Calculated properties

At the rev-vdW-DF2//r2SCAN+rVV10 level, the reaction Mo(cht)(CO)3 → Mo(cht)(CO)2* + CO* (Mo(cht)(CO)3 = tricarbonyl(cycloheptatriene)molybdenum) at a full inhibitor layer of butylphosphonic acid (bound by BuPO3H2 → PC4H10O3* + ½ H2; 5.9 per nm²), less one molecule per cell, on bare Mo(110) slab (supercell area of 1.54 nm²) (remark: not checked against measurements; from a constrained structure, not a true saddle; the inhibitors move aside, over an unknown barrier; the reference layer relaxed to a lower form) shows a saddle-point energy relative to the isolated reactants of 7.66 eV, a transition-state energy relative to the adsorbed state of 8.16 eV and a shift of the transition-state energy by the inhibitor, inhibited less uninhibited surface, each at its best site of 12.60 eV.
According to r2SCAN+rVV10//rev-vdW-DF2, H2* + F* → HF* + H* on an Si-terminated Mo3Si(110) slab (remark: the same calculation in rev-vdW-DF2 missed its lab check) has a ΔE‡ from the separately adsorbed reactants of 1.26 eV.
At the HSE06 ΔSCF on r2SCAN geometries level, an O atom (of a hydroxyl; neighbours Ga at 1.91 Å (which has 4 O), In at 2.22 Å (6 O), In at 2.27 Å (6 O); H at 0.994 Å; 0.99 Å from the defect) at interstitial H (charge +1; as a hydroxyl; nearest metals Ga at 2.3 Å, In at 2.6 Å, In at 2.8 Å, In at 3.0 Å and In at 3.0 Å) in amorphous In-Ga-O with In:Ga = 3:1 (remark: a learned potential made the glass; without the cell's charged background, about 0.2 eV higher per unit of positive charge) shows an O 1s BE shift vs. mean O BE of the defect-free film of 1.38 eV.
At the rev-vdW-DF2//r2SCAN+rVV10 level, the reaction O-AlMe2* + N2H4 → O-AlMe(NHNH2)* + CH4 (co-reactant's ligand exchange; following O-H* + AlMe3 → O-AlMe2* + CH4; the grafted Al is bonded to one O and one OH of the surface) on α-cristobalite SiO2(101) with 4.9 Q3 silanols (single Si-OH) per nm² (surface supercell of 1.63 nm²) (remark: not checked against measurements) shows an adsorption energy of the reactant before it reacts (negative values mean binding) of -1.07 eV, a reaction energy at the most stable site found, from separated reactants to separated products of -1.46 eV and a ΔE_rxn from the separated reactants to the adsorbed products, prior to desorption of -0.72 eV.
At the HSE06 on r2SCAN geometries level, an O atom (bonded to 1 In, 1 Ga and 1 Zn; 2.81 Å from the defect) at an O vacancy (charge 0; the missing O was bonded to 1 In and 2 Ga; nearest metals Ga at 1.6 Å, In at 1.7 Å, Ga at 2.5 Å, Zn at 3.0 Å and Ga at 3.5 Å) in reduced-density amorphous InGaZnO4 (ρ = 5.53 g cm⁻³) (remark: such values missed their lab check; a learned potential made the glass) shows a nuclear quadrupole coupling constant C_Q of ¹⁷O of -4.49 MHz.
At the r2SCAN level, a Zn atom (bonded to 5 O; 3.87 Å from the defect) at an O vacancy holding two H (charge 0; as two H on metals; the missing O was bonded to 4 Zn; nearest metals Zn at 1.7 Å, Zn at 1.8 Å, Zn at 2.8 Å, Zn at 2.9 Å and Zn at 3.7 Å) in amorphous Ga-Zn oxide (Ga:Zn = 1:5) (remark: such values missed their lab check; a learned potential made the glass; the sign means little, as η is near 1) shows a ⁶⁷Zn quadrupolar coupling constant C_Q of -16.8 MHz and an asymmetry parameter η of the electric field gradient tensor of 0.99.
At the HSE06 level, wurtzite Al0.67Sc0.33N containing 8.33 at.% yttrium relative to total cations (unstressed single-domain crystal, disorder represented by a single Al28Sc16Y4N48 quasirandom cell) (remark: not checked against measurements) shows an elastic constant C11 of 281 GPa, an elastic constant C12 of 147 GPa, an elastic constant C13 of 132 GPa, an elastic constant C33 of 193 GPa and an elastic constant C44 of 98 GPa.
At the PBEsol on r2SCAN+rVV10 geometries level, erbium-doped TiO2 anatase (2 Er in place of titanium and 1 vacant oxygen site in 12 formula units) (lowest-energy configuration found, zero stress, space group P1, axes of the ideal anatase cell with a ≤ b) (remark: not checked against measurements) shows an average Born effective charge of O along the a axis of -3.00 e, a mean Born charge of oxygen in the b direction of -2.65 e and a mean cc component of the Born effective charge tensor of O of -2.67 e.
At the ωB97M-V//ωB97X-D3(BJ) level, the gas-phase dissociation PhPO3H2⁻ → C6H6O2P (SMILES O=[P](O)c1ccccc1) + OH⁻ (parent molecule: phenylphosphonic acid) (remark: not checked against measurements; the ion is at best metastable) shows a fragmentation energy at 0 K of 3.30 eV.
At the optB86b-vdW level, AA-stacked bilayer MoS2 (parallel, AbA AbA) (strain: +2% biaxial, stacking order: bottom → top, anions: uppercase) (remark: not checked against measurements; sensitive to the choice of valence shells) shows an energy relative to AbA BcB stacking of 74.57 meV per unit cell and a d_int (distance between the layers' facing atomic planes) of 3.640 Å.
According to r2SCAN, wurtzite ZnO containing 16.7 at.% magnesium relative to total cations (unstressed single-domain crystal, disorder represented by a single Zn40Mg8O48 quasirandom cell) (remark: the same calculation in r2SCAN+rVV10 missed its lab check) has a piezoelectric strain coefficient d33 of 12.6 pm/V, a piezoelectric strain coefficient d31 of -6.0 pm/V, a piezoelectric strain coefficient d15 of -11.9 pm/V and a thin-film piezoelectric coefficient d33,f along c, substrate-clamped of 6.28 pm/V.
At the DD-PBE0 on HSE06 geometries level, the point defect V_Mg in magnesium oxide (charge +1, spin 3/2, about C2v symmetry, nucleus: Mg with 6 O at 2.06 to 2.13 Å, 2.12 Å from the atom with the most spin, mean of 2 alike) (remark: HSE06, which gave the structure, may spread the hole too far) shows an e²qQ/h for ²⁵Mg of -3.28 MHz and a local spin population from Voronoi analysis of -0.009 electrons.
At the LAK + Landauer transport level, Sc at the Σ9 (221)[1-10] symmetric tilt grain boundary in fcc Cu (substituting for Cu, 1.3 solute atoms per nm²) (remark: the same calculation in r2SCAN missed its lab check on pure metals' clean boundaries; may not be converged) shows a RA_doped − RA_clean of 0.066 fΩ m², a RA of 0.321 fΩ m², an average reflection probability R of 26.7 % and a conductance per area from the Landauer formula of 0.8338 ×10¹⁵ S/m².
According to optB88-vdW//rev-vdW-DF2, NH3(a) + O(a) → NH2(a) + OH(a) on CsCl-type RuSi(110) (Ru/Si-terminated) (remark: the same calculation in rev-vdW-DF2 missed its lab check) has a ΔE‡ from the separately adsorbed reactants of 0.77 eV.
According to harmonic transition-state theory on rev-vdW-DF2, NH2* → NH* + H* on Ru(10-11) (remark: this method missed its lab check on barriers) has a log10 of the rate constant of the forward reaction in s⁻¹ at 200 °C of 7.3, a log10 of the rate constant of the forward reaction in s⁻¹ at 300 °C of 8.4, a log10 of the rate constant of the forward reaction in s⁻¹ at 400 °C of 9.1 and a common logarithm of the rate constant of the back reaction in s⁻¹ per site, at 300 °C and unit coverages of 1.6.
At the r2SCAN level, the recoil ejection of Br from the surface of dimerized Si(100) (2×1) carrying 0.8 Br atoms/nm² on former H sites of an adlayer of one H per dimer atom (outermost Br coordinated to 1 Si of the surface, kicked straight out along the normal, lateral cell area 1.18 nm², 0 K) (remark: on a coarse k-mesh that may miss the band edges) shows a computed bandgap (Eg) of the slab model before recoil momentum is imparted of 1.70 eV.
According to r2SCAN+rVV10, a 4-atom Ir cluster on TiN(111), with a full layer of O in the places of the next N, and H on one O in three (most stable 3D or vertical isomer) (remark: an idealized termination) has a minimum Ir–Ir distance within the cluster of 2.32 Å, a min. distance to a surface oxygen atom of 2.06 Å, a qB(cluster) of 0.21 e, a cluster net spin magnetic moment from Hirshfeld analysis of 6.2 μ_B and an E_adh (vs. isolated cluster at its as-adsorbed geometry, positive if bound) of 3.02 eV.
According to LAK on r2SCAN geometries, an O atom (bonded to 1 In and 2 Ga; 3.17 Å from the defect) at interstitial H (charge +1; as a hydroxyl; nearest metals Ga at 2.5 Å, Ga at 2.5 Å, Ga at 2.7 Å, Ga at 2.8 Å and Ga at 3.1 Å) in amorphous In-Ga-O with In:Ga = 1:5 (remark: such values missed their lab check; a learned potential made the glass) has a nuclear quadrupole coupling constant C_Q of ¹⁷O of 5.16 MHz.
At the r2SCAN + T-matrix and Boltzmann transport level, the point defect Al_i in germanium (N_defect = 1e20 cm^-3, charge state +1, free-carrier scattering omitted) (remark: this method missed its lab check on dopants that give free carriers) shows an average phonon-defect relaxation rate 1/τ at 0.5 THz, force-constant change only of 0.024 ns⁻¹, an average phonon-defect relaxation rate 1/τ at 1 THz, force-constant change only of 0.36 ns⁻¹, an average phonon-defect relaxation rate 1/τ at 1.5 THz, force-constant change only of 3.2 ns⁻¹, an average phonon-defect relaxation rate 1/τ at 2 THz, force-constant change only of 50 ns⁻¹, an average phonon-defect relaxation rate 1/τ at 3 THz, force-constant change only of 38 ns⁻¹ and an average phonon-defect relaxation rate 1/τ at 4 THz, force-constant change only of 84 ns⁻¹.
At the PBEsol level, polar orthorhombic (Pca21) Hf0.5Zr0.5O2 with Ge on 6.25% of the cation sites (σ = 0, Hf15Zr15Ge2O64 SQS (one configuration), homogeneous P reversal through P4_2/nmc) (remark: not checked against measurements) shows a ferroelectric switching energy barrier of 30.7 meV per formula unit, an energy of the switched state referenced to the as-built state, dopants staying on the same sites of 8.7 meV per formula unit and a spontaneous polarisation along c, taken as half the switched charge of 46.1 μC/cm².
At the LDA level, Ga/Ta-codoped ZrO2 in the antipolar Pbca phase, 6.25 cation% Ga and 6.25 cation% Ta (0 GPa, Zr28Ga2Ta2O64 quasirandom supercell, single configuration) (remark: not checked against measurements) shows an energy referenced to the polar Pca21 structure of 0.4 meV per formula unit.
At the r2SCAN+rVV10 level, the etch step Cl2(g) → Cl (on 1 Hf and 1 O) + Cl (on 1 Hf) (Cl2 breaking its Cl-Cl bond) on bare amorphous HfO2 (1.19 nm² cell) (remark: one patch of a glass that a learned potential made) shows a Cl-Cl interatomic distance at the saddle point, a bond the reaction breaks of 2.04 Å and a lower bound on the imaginary frequency of the first-order saddle point of 45 cm⁻¹.
At the r2SCAN with HSE06 band edges level, the point defect W_Ge in zinc-blende Ge0.5Si0.5 [#216] (each chemical potential set to the energy per atom of the pure element) (remark: not checked against measurements) shows a formation energy (EF = Eg/2) of 3.41 eV and a favoured charge state with the Fermi energy at the middle of the band gap of 0.00 e.
At the ωB97M-V/C-PCM//B3LYP-D4 level, the aqueous cleavage of the Si-O bond of Si(CH3)3-OSi(OH)3 (a cluster model of a silylated oxide or low-k film) by HF (associative attack at 1 molar etchant, with 3 more water molecules included explicitly) (remark: this method missed its lab check) shows a Gibbs energy change ΔG for forming the prereaction complex from the separated reactants at 25 °C of 21.7 kJ/mol, a ΔG of the adduct intermediate with respect to the separate reactants at 25 °C of 130.1 kJ/mol and a Gibbs free energy of the product complex relative to the separated reactants at 25 °C of 19.6 kJ/mol.